DFT (LDA) run on trigonal TiNbN₂ in No. 156 finished: density of states N(E) averaged over approximately EF ± 0.2 eV = 0.702 states/eV per atom, average electron speed at the Fermi level = 2.849 10⁵ m/s
DFT-PBE run on monoclinic NaIn in No. 12 finished: density of states N(E) averaged over approximately EF ± 0.2 eV = 0.452 states/eV per atom
DFT-PBE run on MoAl in R-3m finished: density of states N(E) averaged over approximately EF ± 0.2 eV = 0.641 states/eV per atom, average electron speed at the Fermi level = 5.842 10⁵ m/s
LDA (VWN)+SOC run on cubic RhPtCuAl in No. 216, at 3 gigapascals finished: density of states N(E) averaged over approximately EF ± 0.2 eV = 0.681 states/eV per atom, average electron speed at the Fermi level = 3.758 10⁵ m/s
DFT-r2SCAN run on orthorhombic TiW in No. 65, uniaxial strain ∥ [001]: +3.6% finished: density of states N(E) averaged over approximately EF ± 0.2 eV = 1.386 states/eV per atom, average electron speed at the Fermi level = 3.938 10⁵ m/s
DFT (LDA) run on tetragonal Ba₂FeTaO₆ in No. 123 finished: density of states N(E) averaged over approximately EF ± 0.2 eV = 0.255 states/eV per atom, spin polarization ratio near the Fermi energy = -41.23 %, maximum spin magnetic moment on a single atom = 3.059 Bohr magnetons
DFT-PBEsol run on R8 Sn finished: density of states N(E) averaged over approximately EF ± 0.2 eV = 0.214 states/eV per atom
DFT-r2SCAN run on tetragonal ordered Ta₀.₅Nb₀.₅C in No. 123, +2% biaxial (110) strain at constant perpendicular cell length finished: density of states N(E) averaged over approximately EF ± 0.2 eV = 0.334 states/eV per atom, average electron speed at the Fermi level = 8.759 10⁵ m/s
DFT-PBEsol run on anti-NiAs-type NbN finished: density of states N(E) averaged over approximately EF ± 0.2 eV = 0.204 states/eV per atom, average electron speed at the Fermi level = 4.702 10⁵ m/s
DFT-PBEsol run on tetragonal HfZrCN in No. 123 finished: density of states N(E) averaged over approximately EF ± 0.2 eV = 0.231 states/eV per atom, average electron speed at the Fermi level = 8.594 10⁵ m/s, arithmetic mean of the Voigt and Reuss shear moduli = 195.4 GPa, VRH Young's modulus = 470.4 GPa, single-crystal elastic constant C11 = 516.8 GPa, single-crystal elastic constant C12 = 170.3 GPa
DFT-PBE run on antiperovskite La₃AlC finished: density of states N(E) averaged over approximately EF ± 0.2 eV = 0.789 states/eV per atom
DFT-r2SCAN run on tetragonal ordered Zn₀.₅Cd₀.₅O in No. 123, (100) in-plane biaxial strain of +3.6% finished: density of states N(E) averaged over approximately EF ± 0.2 eV = 0.053 states/eV per atom, strain-induced change in total energy = 22.72 meV per atom, average in-plane stress (σxx + σyy)/2 (tensile > 0) = 8.582 GPa
DFT-PBEsol run on tetragonal Fe₂IrAl in No. 123, with the lattice vectors of Fe₂CoAl finished: density of states N(E) averaged over approximately EF ± 0.2 eV = 0.927 states/eV per atom, average electron speed at the Fermi level = 2.711 10⁵ m/s
DFT-r2SCAN run on tetragonal AgCuAl₂ in No. 123 finished: density of states N(E) averaged over approximately EF ± 0.2 eV = 0.333 states/eV per atom, average electron speed at the Fermi level = 9.220 10⁵ m/s
DFT (LDA) run on cubic K₂AgMnF₆ in No. 225 finished: density of states N(E) averaged over approximately EF ± 0.2 eV = 0.186 states/eV per atom, spin polarization ratio near the Fermi energy = 100 %, maximum spin magnetic moment on a single atom = 3.970 Bohr magnetons
LAK run on tetragonal CaZrPd₆B in No. 99 (remark: doubtful) finished: density of states N(E) averaged over approximately EF ± 0.2 eV = 0.268 states/eV per atom
DFT-r2SCAN run on monoclinic Fe₃Ni₂ in No. 12, (100) in-plane biaxial strain of +2.4% (remark: doubtful: the cells may differ in a second way, such as a distortion that only some of them made, so their differences needn't come from the stated change) finished: density of states N(E) averaged over approximately EF ± 0.2 eV = 0.714 states/eV per atom, spin polarization ratio near the Fermi energy = -63.30 %
DFT-PBE run on rhombohedral PdAuAgBi in No. 166 finished: density of states N(E) averaged over approximately EF ± 0.2 eV = 0.316 states/eV per atom
DFT-PBE run on orthorhombic ordered Ba₀.₅Sr₀.₅RuO₃ in No. 38 finished: density of states N(E) averaged over approximately EF ± 0.2 eV = 0.641 states/eV per atom
DFT-PBE run on monoclinic ordered Hf₀.₅Zr₀.₅NbN₂ in No. 10, (001) in-plane biaxial strain of -0.8% finished: density of states N(E) averaged over approximately EF ± 0.2 eV = 0.342 states/eV per atom
AM05 run on hexagonal ordered Ru₂Ge₀.₅Si₀.₅ in No. 187 finished: density of states N(E) averaged over approximately EF ± 0.2 eV = 1.390 states/eV per atom, spin polarization ratio near the Fermi energy = -24.20 %, maximum spin magnetic moment on a single atom = 0.519 Bohr magnetons
DFT (LDA) run on FeCoB2 in Amm2, -2% uniaxial strain along [100] finished: density of states N(E) averaged over approximately EF ± 0.2 eV = 0.645 states/eV per atom, average electron speed at the Fermi level = 2.100 10⁵ m/s, spin polarization ratio near the Fermi energy = -32.96 %, maximum spin magnetic moment on a single atom = 0.916 Bohr magnetons
revPBE+D3(BJ) run on tetragonal Sr₂PbSnO₆ in No. 123 (remark: doubtful) finished: density of states N(E) averaged over approximately EF ± 0.2 eV = 0.041 states/eV per atom
DFT-PBE run on cubic LiIrIn₂ in No. 225 finished: density of states N(E) averaged over approximately EF ± 0.2 eV = 0.376 states/eV per atom, average electron speed at the Fermi level = 8.746 10⁵ m/s, arithmetic mean of the Voigt and Reuss shear moduli = 39.28 GPa, VRH Young's modulus = 104.8 GPa, single-crystal elastic constant C11 = 127.5 GPa, single-crystal elastic constant C12 = 94.11 GPa
WC run on hexagonal Zr₃Cu₄Ge₂ in No. 189, uniaxial strain ∥ [11̄00]: +2% finished: density of states N(E) averaged over approximately EF ± 0.2 eV = 0.385 states/eV per atom
PBE+D3(BJ) run on trigonal VSnS₂Se₂ in No. 156, (0001) in-plane biaxial strain of -1% finished: density of states N(E) averaged over approximately EF ± 0.2 eV = 0.331 states/eV per atom, spin polarization ratio near the Fermi energy = 73.56 %, maximum spin magnetic moment on a single atom = 1.176 Bohr magnetons, strain-induced change in total energy = 1.984 meV per atom, average in-plane stress (σxx + σyy)/2 (tensile > 0) = -1.481 GPa
SCAN run on ZrTaSiGe in Pm finished: density of states N(E) averaged over approximately EF ± 0.2 eV = 0.438 states/eV per atom
WC run on PdBr₂, sheet finished: density of states N(E) averaged over approximately EF ± 0.2 eV = 1.979 states/eV per atom
rev-vdW-DF2 run on FeB-type HfSi in No. 62, (001) in-plane biaxial strain of -2% finished: density of states N(E) averaged over approximately EF ± 0.2 eV = 0.235 states/eV per atom
DFT (LDA) run on cubic BaTaO₃ in No. 221, +2% biaxial (111) strain at constant perpendicular cell length finished: density of states N(E) averaged over approximately EF ± 0.2 eV = 0.232 states/eV per atom, strain-induced change in total energy = 14.22 meV per atom, average in-plane stress (σxx + σyy)/2 (tensile > 0) = 8.593 GPa
WC run on eta-Fe₂C, (100) in-plane biaxial strain of +3% finished: density of states N(E) averaged over approximately EF ± 0.2 eV = 0.807 states/eV per atom, spin polarization ratio near the Fermi energy = -55.17 %, maximum spin magnetic moment on a single atom = 1.668 Bohr magnetons
DFT-PBE run on tetragonal Zr₃Ga₂ in No. 127, applied [100]–[001] shear of +3% finished: density of states N(E) averaged over approximately EF ± 0.2 eV = 1.104 states/eV per atom